Simulation summary

formula	symmetry	case	functional	remark	result
MgCdTe2	R3m	(11-20) surface, 11.6 Å film	PBE	-	electron affinity 3.80 eV
Mn₂IrPt	C2/m	(001) surface plane, 4.3 Å thick film	PBE	not the ground state	density of states within about 0.2 eV of the Fermi level 1.059 states/eV per atom; spin polarisation near the Fermi level 37.64 %; largest spin moment on one atom 3.867 μB
In₄AlP₄Sb	I4̄	-	HSE06@PBE	-	calculated band gap 1.52 eV
GaAl₅N₆	P31m	(101̄0) surface plane, 14.1 Å thick film	PBE	-	ionization energy 5.84 eV
TiSnO₄	I4̄m2	(100) surface plane, 7.6 Å thick film	HSE03	-	electron affinity 3.82 eV
Cd₃HgTe₄	R3m	As substitutional on Te (As(Te)) (site 2 of 4), x_As = 6.25%	PBE	-	calculated gap between filled and empty levels 0.000 eV
LuScSi₂O₇	C2	-	PBEsol	-	bulk modulus 157 GPa
MgBC	P6̄m2	(112̄0) surface plane, 5.7 Å thick film	PBEsol	-	work function 3.37 eV
β-Ge3N4	P63/m	neutral H interstitial, 28-atom cell, N-rich	LDA	doubtful: it includes the strain energy of another functional's geometry	defect formation energy 1.75 eV
WMoSe₃Te	P3m1	neutral Se-on-Mo antisite defect (Se(Mo)), periodic cell with 24 atoms	revPBE	-	calculated widest gap near the Fermi level 0.360 eV; calculated gap between filled and empty levels 0.000 eV
Ta2O5	Cmmm	(010) surface, 6.5 Å film	LAK	doubtful: it includes the strain energy of another functional's geometry	surface energy 0.78 J/m2
TiNiGeSi	Pmn2₁	-	RPBE	doubtful: it includes the strain energy of another functional's geometry	energy of formation -0.36 eV/atom